[rev-vdW-DF2] O adatom on Rh(111) already carrying 5.7 CO species/nm², 1.57 nm² cell: minimum adsorbate–surface O–Rh distance = 1.98 angstrom